Simulation summary

W(110) with Pt in a quarter of its top layer by r2SCAN+rVV10 (remark: the added element's arrangement is assumed) → d-band centre of top-layer Pt relative to the Fermi level -3.14 eV, d-band centre of top-layer W relative to the Fermi level -0.11 eV